TbS2 (P2_1/c), valence-band holes / r²SCAN + spin-orbit coupling (remark: The undoped crystal's own electrons and holes change the coefficient by 10 μV/K or more up to 10¹⁸ per cm³ at 600 K and up to 10¹⁹ at 900 K, and the second set's often at heavier doping and lower temperature too. Those values hang on the gap, and on giving electrons and holes the same relaxation time. r2SCAN usually makes a gap too narrow. In the DFT code and without spin-orbit coupling, HSE06 gives these bands a gap of 1.06 eV) / thermoelectric power (TEP) at 600 K with doping of 1e+18 per cubic centimetre 624 uV/K / thermoelectric power (TEP) at 600 K with doping of 1e+19 per cubic centimetre 444 uV/K / thermoelectric power (TEP) at 600 K with doping of 1e+20 per cubic centimetre 247 uV/K / thermoelectric power (TEP) at 600 K with doping of 1e+21 per cubic centimetre 63 uV/K